monoclinic strontium dioxide (SrO$_{2}$) (space group C2/c) by GLLB-SC → computed electronic band gap 5.72 eV